r2SCAN predicts that BaCu₉Ge₄ (space group I4/mcm, tetragonal) has a worst-axis resistivity scaling figure of merit ρ_0 × λ of 36.2 ×10⁻¹⁶ Ω m².
r2SCAN gives HfZrP (space group Pnma) a worst-axis resistivity scaling figure of merit ρ_0 × λ of 30.3 ×10⁻¹⁶ Ω m².
r2SCAN predicts that La₄NiAg₃ (space group P4/mmm, tetragonal) has a worst-axis resistivity scaling figure of merit ρ_0 × λ of 15.9 ×10⁻¹⁶ Ω m².
r2SCAN predicts that La5Ru2Ag (space group I4/mcm) has a worst-axis resistivity scaling figure of merit ρ_0 × λ of 25.9 ×10⁻¹⁶ Ω m².
r2SCAN+U predicts that SrMnAsO₆ (space group P312, trigonal) has a worst-axis resistivity scaling figure of merit ρ_0 × λ of 263 ×10⁻¹⁶ Ω m² and a spin polarization P of the electric current of 100 %.
r2SCAN gives Ca₂Ir₂Sn (space group C2/c, monoclinic) a worst-axis resistivity scaling figure of merit ρ_0 × λ of 130 ×10⁻¹⁶ Ω m².
r2SCAN predicts that BaPdGe3 (space group Cmcm) has a worst-axis resistivity scaling figure of merit ρ_0 × λ of 33.9 ×10⁻¹⁶ Ω m².
r2SCAN gives MnRh₄ (space group I4/m, tetragonal) a worst-axis resistivity scaling figure of merit ρ_0 × λ of 10.7 ×10⁻¹⁶ Ω m².